compound & symmetry & case & theory & remark & result \\
\hline
the gas-phase dissociative electron attachment e⁻ + GeMe3(CH2tBu) → GeMe2(CH2tBu) + CH3⁻ & - & - & r2SCAN-D4//ωB97X-D3(BJ) & not checked against measurements & 0 K thermochemical threshold energy 3.23 eV \\
ZB Ga$_{0.75}$Sc$_{0.25}$N containing 12.5% lanthanum (cation basis) & - & fully relaxed Ga$_{30}$Sc$_{12}$La$_6$N$_{48}$ supercell, one special quasi-random structure & HSE06 on r2SCAN+rVV10 geometries & this method missed its lab check & theoretical band-gap energy (counting any defect levels) 2.83 eV \\
amorphous In-Ga-Zn oxide (In:Ga:Zn = 3:2:1) & - & In atom (with a share of the trapped electrons; neighbours O at 2.10, 2.16, 2.22 and 2.31 Å; nearest metal In at 2.82 Å; 5.3 Å from the defect) at interstitial H (charge -1; as a hydroxyl; nearest metals In at 2.6 Å, In at 2.7 Å, In at 2.9 Å, In at 2.9 Å and Ga at 3.2 Å) & r2SCAN meta-GGA & not checked against measurements; a learned potential made the glass; it may ionize in a larger cell; metals trap two of the electrons, and in HSE06 such forms are almost never as stable as charge +1; without the cell's charged background, about 0.2 eV higher per unit of positive charge; with the core hole its sign may differ & initial-state indium 1s core-electron binding energy minus its mean value in the film without defects -0.01 eV; In 1s binding energy shift without final-state effects, relative to the same atom in the absence of the defect -0.36 eV \\
3-ML H-MoTe$_2$ with AbA/CaC/AbA interlayer registry & - & site letters run upward, anions uppercase, external field D/ε0 measured along the upward normal, nuclei fixed, step = V$_{above}$ − V$_{below}$ in vacuum once the external field's own potential is taken out & HSE06 on r2SCAN+rVV10 geometries & not checked against measurements & potential step at an applied field of -2 V/nm -3747.0 mV; potential step at an applied field of 0 V/nm 0.0 mV; potential step at an applied field of 2 V/nm 3746.9 mV \\
orthorhombic Hf0.5Zr0.5O2 between TiN(111) electrodes with 5.6 more O per nm² & - & mean line of the regular N atoms inside the electrode in a stack & PBEsol ΔSCF on r2SCAN geometries & one small model of the interface; the oxide has a head-to-head domain wall & N 1s core-level binding energy referenced to E$_F$ and calibrated against one experimental peak 397.24 eV \\
bare molybdenum(110) versus amorphous HfO$_2$, OH coverage 6.7 nm⁻² & - & initial uptake of tetrakis(tert-butoxo)hafnium with no inhibitor, under 10 Pa of precursor & transition-state theory on r2SCAN+rVV10 (no better than guessing on published processes) & this method missed its lab check on sticking probabilities; first steps on ideal surfaces, not a film's selectivity; one patch of a glass that a learned potential made; this approach missed its lab check on selectivity; uptake on Mo(110) may be too high & log10 of the uptake rate ratio of Mo(110) to HfO$_2$ at 150 °C 0.0; log10 of the uptake rate ratio of Mo(110) to HfO$_2$ at 250 °C 0.0; log10 of the uptake rate ratio of Mo(110) to HfO$_2$ at 350 °C 0.0 \\
aqueous conversion of [Ga(C2H5O7P2)(OH)(H2O)2]⁻ (trigonal bipyramidal, singlet, ligand bound by 2 phosphoryl O, protonated at alcohol O and phosphoryl O) to [Ga(C2H6O7P2)(OH)2]⁻ (tetrahedral, singlet, ligand bound by 2 phosphoryl O, protonated at alcohol O and phosphoryl O ×2) & - & balanced by liquid water; ligand, in any protonation state: 1-hydroxyethane-1,1-diphosphonate & r2SCAN-D4/SMD//B3LYP-D4 with no outer waters & not checked against measurements & ΔG⦵ at 25 °C 2.0 kJ/mol \\
gas-phase dissociative electron attachment e⁻ + MoCl5(NHtBu) → MoCl4(NHtBu)⁻ + Cl & - & - & ωB97M-V//ωB97X-D3(BJ) & not checked against measurements; far from the other functionals; the neutral has a lower form & 0 K thermochemical threshold energy -2.91 eV \\
P6₃mc phase of GaN with 2.08% of its nitrogen atoms replaced by sulfur (9.2×10²⁰ cm⁻³) & - & periodic dopants in charge state q = 0, undoped lattice parameters from r2SCAN, w/o SOC & HSE06 on r2SCAN geometries & not checked against measurements & Fermi level referenced to the CBM in the charged, jellium-compensated undoped cell with as many conduction electrons 1.187 eV \\
3C-carborundum & - & substitutional scandium impurity at the carbon site, charge state +1, off-site Sc (interstitial–vacancy-like), free-carrier scattering neglected, defect concentration 1×10²⁰ cm⁻³ & PBEsol (partly with r2SCAN force constants) + T-matrix and Boltzmann transport & the same calculation in r2SCAN missed its lab check on dopants that give free carriers; from a small supercell, whose images affect the defect strongly & mean phonon-defect scattering rate τ⁻¹ at 2 THz from the mass perturbation V$_M$ alone 0.11 ns⁻¹; mean phonon-defect scattering rate τ⁻¹ at 3 THz from the mass perturbation V$_M$ alone 0.68 ns⁻¹; mean phonon-defect scattering rate τ⁻¹ at 4 THz from the mass perturbation V$_M$ alone 2.8 ns⁻¹; mean phonon-defect scattering rate τ⁻¹ at 6 THz from the mass perturbation V$_M$ alone 32 ns⁻¹; mean phonon-defect scattering rate τ⁻¹ at 8 THz from the mass perturbation V$_M$ alone 77 ns⁻¹; mean phonon-defect scattering rate τ⁻¹ at 12 THz from the mass perturbation V$_M$ alone 34 ns⁻¹ \\
wurtzite ZnO & P63mc & Bi on Zn's site, in its lowest form at each charge & HSEsol & not checked against measurements & trap level E$_t$ − E$_v$ (+2/+1) 0.31 eV; ∂(ε(+2/+1) − E$_{VBM}$)/∂P -14 meV/GPa; d(E$_C$ − E$_T$)/dp, +2/+1 level 29 meV/GPa \\
diamond cubic Si & Fd-3m & Al on Si's site next to interstitial H, charge 0, atom: Si with 3 Si at 2.34 to 2.35 Å and 1 Al at 2.38 Å, 2.4 Å from the defect & PBEsol ΔSCF on r2SCAN geometries & such values missed their lab check; one k-point can split like atoms by about 0.3 eV; the frozen core may make Si's shifts 10 to 20% too large & Si 2p core-level binding energy shift from the defect-free crystal -0.42 eV \\
wurtzite aluminium nitride & No. 186 & substitutional silicon impurity at the nitrogen site, M$_{tot}$ = 0 μ_B at q = +5, M$_{tot}$ = 1 μ_B at q = +4, metastable state at q = +4 & DD-r2SCAN & the same atoms are lower as another defect; it has rearranged away from the named sites; one charge is never the lowest (negative U); an unsure charge correction; such values missed their lab check & photon energy of vertical emission on electron capture at charge +5, if radiative 2.64 eV; vertical photoionisation energy for electron release from charge state +4 6.39 eV; vertical emission energy for radiative capture of a hole by the defect in charge state +4 0.26 eV; vertical photoionization energy for hole emission from charge state +5 4.01 eV \\
bulk NiCl$_2$ crystal & R-3m & etch reaction NiCl2(s) + 2 CH3OH(g) → Ni(OCH3)2(g) + 2 HCl(g) & HSE06-D3(BJ)//r2SCAN+rVV10 & only r2SCAN+rVV10 has a lab check's verdict & overall reaction energy, normalized per atom removed 4.12 eV \\
neodymium-doped tetragonal Hf$_{0.5}$Zr$_{0.5}$O$_2$ (space group P42/nmc) with Nd on 18.8% of its cation sites and compensating vacancies on 4.69% of its O sites & - & fully relaxed Hf$_{13}$Zr$_{13}$Nd$_6$O$_{61}$ supercell, one special quasi-random structure & HSE06 hybrid DFT & not checked against measurements; the tetragonal cell is distorted, and is tetragonal only on average; nearer to cubic than to tetragonal & shortest pseudocubic lattice parameter 5.169 Å; second-longest pseudocubic lattice parameter 5.179 Å; longest pseudocubic lattice constant 5.197 Å \\
the Σ59 (553)[1-10] symmetric tilt grain boundary in diamond-cubic C & - & - & DFT (PBEsol) & not checked against measurements; the work of separation may be too high; may not be converged; the cut leaves faces that lie above the crystal's plain ones & work of separation 7.64 J/m2 \\
amorphous HfO$_2$ with 6.7×10¹⁴ OH/cm² & - & reaction C6H6N* + H* → aniline at a full inhibitor layer of aniline (bound by aniline + OH* → C6H6N* + H2O; 4.2 per nm²), 1.19 nm² of surface per supercell & transition-state theory on ωB97M-V//r2SCAN+rVV10 & r2SCAN+rVV10 missed its lab check on layers' densities and losses; a higher saddle may lie on the way; an unconfirmed saddle; one patch of a glass that a learned potential made; with estimated vibrations & Arrhenius E$_a$,fwd at 250 °C 0.71 eV; lg(k$_{forward}$/s⁻¹) at 250 °C 6.6; log10(k_−1/s⁻¹) for the reverse step at 250 °C 1.9 \\
H-terminated Ge(111) & - & reaction SiCl4(g) + H* → SiCl3* + HCl(g) (exchange with a surface group; the two bonds swap partners) at a surface Ge atom, slab model with a 1.25 nm² lateral cell & r2SCAN+rVV10 & not checked against measurements & forward reaction barrier from the adsorbed state 2.26 eV; relative energy of the transition state (zero = separated reactants) 2.01 eV; reverse activation barrier measured from the adsorbed final state 1.83 eV; overall kinetic barrier for reaction and desorption (largest cumulative climb between any state and a later one) 2.26 eV \\
gallium zinc oxide (amorphous, 1 Ga per 1 Zn) & - & Ga atom (neighbours O at 1.84, 1.84 and 1.88 Å; nearest metal Zn at 2.80 Å; 4.36 Å from the defect) with the most spin in its sphere at an O vacancy holding one H (charge 0; as H on metal; the missing O was bonded to 1 Ga and 3 Zn; nearest metals Zn at 1.7 Å, Zn at 2.0 Å, Ga at 2.2 Å, Zn at 2.3 Å and Ga at 3.3 Å) & r2SCAN meta-GGA & not checked against measurements; a learned potential made the glass; this method's Ga and In couplings were 30 to 70% too small in two measured radicals; the isotropic part lacks core polarization; this form is never the stable one in HSE06 & isotropic ⁶⁹Ga hyperfine interaction A$_{iso}$ 2051 MHz; smallest-magnitude ⁶⁹Ga A-tensor principal value 1974 MHz; intermediate-magnitude principal value of the ⁶⁹Ga hyperfine tensor 1976 MHz; principal ⁶⁹Ga HFCC (largest in magnitude) 2202 MHz \\
layered hexagonal (held flat) AlN with Zn on 8.33% of the cation sites and Si on 8.33% of the cation sites & - & clamped to the wurtzite phase's (0001) plane at +1% biaxial strain, one quasi-random Al40Zn4Si4N48 cell & HSE06 on r2SCAN+rVV10 geometries & not checked against measurements & valence band maximum relative to that of the wurtzite film, aligned at the anions 0.84 eV; anion-aligned CBM shift from the wurtzite film 0.76 eV \\
oxidation of the Ga–As bond in the GaAs cluster model GaCl$_2$(H$_2$O)-AsH$_2$ by H$_2$O$_2$ in aqueous solution & - & multistep oxidation in 1 M etchant with 3 extra explicit solvent waters & ωB97M-V/C-PCM//B3LYP-D4 & this method missed its lab check; in ωB97M-V/SMD it lies below a neighboring minimum, so is no barrier from that side; includes the metal's uptake of water; the metal may hold too few waters & Gibbs free energy of TS2 (Ga–As bond cleavage) relative to the separated reactants at 25 °C -267.5 kJ/mol \\
indium zinc oxide (amorphous, 5 In per 1 Zn) & - & O atom (bonded to 3 In and 1 Zn; to 4 In and 1 Zn without the defect; 2.93 Å from the defect) at interstitial H (charge -1; as a hydroxyl; nearest metals Zn at 2.4 Å, Zn at 2.5 Å, In at 2.7 Å, In at 2.7 Å and In at 3.5 Å) & r2SCAN meta-GGA & such values missed their lab check; a learned potential made the glass; it may ionize in a larger cell; metals trap two of the electrons, and in HSE06 such forms are almost never as stable as charge +1; includes a lasting rearrangement of the glass; the sign means little, as η is near 1 & ¹⁷O quadrupolar coupling constant C_Q 1.22 MHz; η$_Q$ 0.96 \\
LaF$_3$(0001) surface & - & ligand transfer F* + BCl3 → Cl* + BFCl2, which hands Cl to a top La atom (originally bonded to 9 F), periodic surface cell, 1.33 nm² in area & rev-vdW-DF2//r2SCAN+rVV10 & r2SCAN+rVV10 missed its lab check on barriers & intrinsic barrier from the adsorbed state 0.40 eV; apparent activation barrier relative to the separated reactants -0.66 eV; reverse reaction barrier with the products still adsorbed 0.35 eV; overall barrier height with desorption, max(E$_j$ − E$_i$) for state j after state i 0.41 eV \\
gaseous AlH2(NHMe) & - & name: dihydrido(methylamido)aluminium & ωB97M-V without VV10//ωB97X-D3(BJ) & not checked against measurements & average static electronic dipole polarizability 7.74 Å^3 \\